Computed values

## CaMgSiO$_4$ (calcium magnesium orthosilicate) (space group Pnma)
r²SCAN results
electron density-of-states effective mass: 0.44 m₀
electron effective density of states (Nc) at 300 K: 7.2e+18 cm^-3
ΔE to next CB: 1.40 eV
m$_h$: 3.0 m₀
hole DOS effective mass: 5.0 m₀
effective density of states for holes at T = 300 K: 2.8e+20 cm^-3

## double perovskite Eu$_2$MgIrO$_6$
r²SCAN results
average Bader charge of Eu: 1.95 e
average Bader charge of Mg: 1.76 e
average Bader charge of Ir: 1.88 e
average Bader charge of O: -1.26 e